- triclinic PdCuCl$_{4}$ [#2]: r²SCAN+rVV10 shifted to the HSE06 gap index of refraction at 30° to the a-axis for a wavelength of 589 nm 1.81, refractive index n at 36° from [010] (λ = 589 nm) 2.23, refractive index n$_{c}$ at 589 nm 2.50
- triclinic C$_{8}$H$_{11}$N$_{3}$O$_{4}$Zn [#2]: r²SCAN+rVV10 shifted to the HSE06 gap refractive index n at 28° from [010] (λ = 589 nm) 1.53, index of refraction at 49° to the a-axis for a wavelength of 589 nm 1.78, refractive index at 589 nm at 33° to the c axis 1.81
- SrCoO3 [C2/c]: r²SCAN+U shifted to the HSE06 gap index of refraction at 19° to the a-axis for a wavelength of 589 nm 2.37, n$_{b}$(589 nm) 2.42, refractive index at 589 nm at 11° to the c axis 2.76
- PbC2O4 [P-1]: r²SCAN+rVV10 shifted to the HSE06 gap refractive index at 589 nm at 32° to the c axis 1.82, index of refraction at 19° to the a-axis for a wavelength of 589 nm 1.94, refractive index n at 12° from [010] (λ = 589 nm) 2.03
- rhombohedral Bi$_{2}$SrS$_{4}$ [#166]: r²SCAN shifted to the HSE06 gap + spin-orbit coupling RI at 589 nm (polarization ⊥ c) 4.04, refractive index n$_{c}$ at 589 nm 3.34
- Ac2SiBr2 [P-3m1]: r²SCAN+rVV10 shifted to the HSE06 gap RI at 589 nm (polarization ⊥ c) 2.25, refractive index n$_{c}$ at 589 nm 3.10
- monoclinic C$_{7}$H$_{10}$O$_{4}$S$_{2}$ [#9]: r²SCAN+rVV10 shifted to the HSE06 gap n$_{b}$(589 nm) 1.71, refractive index at 589 nm nearly normal to the ab plane 1.72, index of refraction at 3° to the a-axis for a wavelength of 589 nm 1.74
- triclinic C$_{34}$H$_{22}$N$_{6}$O$_{14}$Zn$_{4}$ [#2]: r²SCAN+rVV10 shifted to the HSE06 gap refractive index n at 41° from [010] (λ = 589 nm) 1.67, index of refraction at 15° to the a-axis for a wavelength of 589 nm 1.86, refractive index at 589 nm at 27° to the c axis 1.95
- monoclinic PaGaHgO$_{5}$ [#15]: r²SCAN shifted to the HSE06 gap index of refraction at 54° to the a-axis for a wavelength of 589 nm 1.88, refractive index at 589 nm at 26° to the c axis 1.94, n$_{b}$(589 nm) 2.07
- rhombohedral PuKS$_{2}$ [#166]: r²SCAN+rVV10 shifted to the HSE06 gap RI at 589 nm (polarization ⊥ c) 2.62, refractive index n$_{c}$ at 589 nm 2.14
- rhombohedral In$_{2}$BiLiO$_{6}$ [#146]: r²SCAN shifted to the HSE06 gap RI at 589 nm (polarization ⊥ c) 2.18, refractive index n$_{c}$ at 589 nm 2.15
- monoclinic SnPbSr$_{2}$Se$_{4}$ [#10]: r²SCAN+rVV10 shifted to the HSE06 gap n(589 nm, E ⊥ ab) 3.13, n$_{a}$(589 nm) 3.22, n$_{b}$(589 nm) 3.22